{"compound": "ordered NiSe₀.₅S₁.₅", "space_group": "P3̄m1", "system": "sheet, 1 layer", "method": "r2SCAN+D3(BJ)", "electron affinity [eV]": 5.25}
{"compound": "intermetallic Ti₃CrRu₄", "space_group": "P4/mmm", "system": "(110) facet, 4.3 Å film", "method": "PBEsol+DMFT", "largest lasting moment of a d shell in the paramagnet [μB]": 3.308, "largest instantaneous moment of a d shell [μB]": 3.627}
{"compound": "IrPt3Ge4", "space_group": "Pm", "system": "neutral Ir-on-Pt antisite (site 2 of 3), 32-atom cell", "method": "LDA", "density of states within about 0.4 eV of the Fermi level [states/eV per atom]": 0.278}
{"compound": "silver nickel gallium fluoride (AgNi₂GaF₈)", "space_group": "Cmmm", "system": "neutral V_F (4-fold site), 24-atom cell", "method": "LDA", "net spin moment of the cell [μB]": 7, "largest spin moment on one atom [μB]": 1.623}